Computed values

Calculations on GaRuMnV [F-43m, no. 216] with r2SCAN meta-GGA yield an electrons per atom (filled shells, V 3d) of 3.8, a band centre from the Fermi level (filled shells, V 3d) of -2.39 eV, an electrons per atom (filled shells, Mn 3d) of 5.7, a band centre from the Fermi level (filled shells, Mn 3d) of -2.84 eV, an electrons per atom (filled shells, Ru 4d) of 7.4 and a band centre from the Fermi level (filled shells, Ru 4d) of -3.14 eV.
With r2SCAN meta-GGA, we obtain for Mg3Ag4Zn [I4/mmm] an electrons per atom (filled shells, Ag 4d) of 9.9, a band centre from the Fermi level (filled shells, Ag 4d) of -5.39 eV, an electrons per atom (filled shells, Zn 3d) of 10 and a band centre from the Fermi level (filled shells, Zn 3d) of -7.62 eV.
With r2SCAN meta-GGA, we obtain for CoAc2Si3 [Fmmm, no. 69] an electrons per atom (filled shells, Ac 6d) of 2.2, a band centre from the Fermi level (filled shells, Ac 6d) of -2.72 eV, an electrons per atom (filled shells, Ac 5f) of 0.4, a band centre from the Fermi level (filled shells, Ac 5f) of -2.98 eV, an electrons per atom (filled shells, Co 3d) of 7.8 and a band centre from the Fermi level (filled shells, Co 3d) of -1.88 eV.
With r2SCAN meta-GGA, we obtain for AcCdIO6 [P312] an electrons per atom (filled shells, I 5p) of 1.4, a band centre from the valence band top (filled shells, I 5p) of -5.86 eV, an electrons per atom (filled shells, O 2p) of 4.9 and a band centre from the valence band top (filled shells, O 2p) of -2.19 eV.
Calculations on Al2ScGe [I4/mmm, no. 139] with r2SCAN meta-GGA yield an electrons per atom (filled shells, Sc 3d) of 2.2, a band centre from the Fermi level (filled shells, Sc 3d) of -1.99 eV, an electrons per atom (filled shells, Al 3p) of 2.1, a band centre from the Fermi level (filled shells, Al 3p) of -3.58 eV, an electrons per atom (filled shells, Ge 4s) of 1.4 and a band centre from the Fermi level (filled shells, Ge 4s) of -8.25 eV.
Calculations on La3Zn8Ga3 [C2/m] with r2SCAN meta-GGA yield an electrons per atom (filled shells, La 5d) of 2.7, a band centre from the Fermi level (filled shells, La 5d) of -2.31 eV, an electrons per atom (filled shells, La 4f) of 0.2, a band centre from the Fermi level (filled shells, La 4f) of -1.51 eV, an electrons per atom (filled shells, Zn 3d) of 9.9 and a band centre from the Fermi level (filled shells, Zn 3d) of -7.48 eV.
With r2SCAN meta-GGA, we obtain for Al3RhGd3Ge2 [P-62m, no. 189] an electrons per atom (filled shells, Al 3p) of 2.1, a band centre from the Fermi level (filled shells, Al 3p) of -3.39 eV, an electrons per atom (filled shells, Ge 4s) of 1.3, a band centre from the Fermi level (filled shells, Ge 4s) of -9.07 eV, an electrons per atom (filled shells, Ge 4p) of 3.0 and a band centre from the Fermi level (filled shells, Ge 4p) of -2.90 eV.
With r2SCAN meta-GGA, we obtain for SnRhV [F-43m, no. 216] an electrons per atom (filled shells, V 3d) of 3.8, a band centre from the valence band top (filled shells, V 3d) of -1.21 eV, an electrons per atom (filled shells, Rh 4d) of 8.3, a band centre from the valence band top (filled shells, Rh 4d) of -2.84 eV, an electrons per atom (filled shells, Sn 5s) of 1.4 and a band centre from the valence band top (filled shells, Sn 5s) of -7.52 eV.
With r2SCAN+U, we obtain for Np3O7F [Cmmm, no. 65] an electrons per atom (filled shells, Np 6d) of 1.4, a band centre from the valence band top (filled shells, Np 6d) of -4.21 eV, an electrons per atom (filled shells, Np 5f) of 3.5, a band centre from the valence band top (filled shells, Np 5f) of -1.98 eV, an electrons per atom (filled shells, O 2p) of 4.5 and a band centre from the valence band top (filled shells, O 2p) of -3.19 eV.
With r2SCAN meta-GGA, we obtain for La4AgC [C2/c] an electrons per atom (filled shells, La 5d) of 2.2, a band centre from the Fermi level (filled shells, La 5d) of -1.42 eV, an electrons per atom (filled shells, La 4f) of 0.2, a band centre from the Fermi level (filled shells, La 4f) of -1.27 eV, an electrons per atom (filled shells, Ag 4d) of 9.8 and a band centre from the Fermi level (filled shells, Ag 4d) of -4.80 eV.
With r2SCAN meta-GGA, we obtain for Pd4BaGe [C2/m, no. 12] an electrons per atom (filled shells, Ba 5p) of 5.9, a band centre from the Fermi level (filled shells, Ba 5p) of -13.16 eV, an electrons per atom (filled shells, Pd 4d) of 9.4, a band centre from the Fermi level (filled shells, Pd 4d) of -2.71 eV, an electrons per atom (filled shells, Ge 4s) of 1.5 and a band centre from the Fermi level (filled shells, Ge 4s) of -8.93 eV.
Calculations on SnPd2Tb [Fm-3m, no. 225] with r2SCAN meta-GGA yield an electrons per atom (filled shells, Tb 5d) of 2.1, a band centre from the Fermi level (filled shells, Tb 5d) of -2.91 eV, an electrons per atom (filled shells, Pd 4d) of 9.3, a band centre from the Fermi level (filled shells, Pd 4d) of -3.22 eV, an electrons per atom (filled shells, Sn 5s) of 1.3 and a band centre from the Fermi level (filled shells, Sn 5s) of -7.87 eV.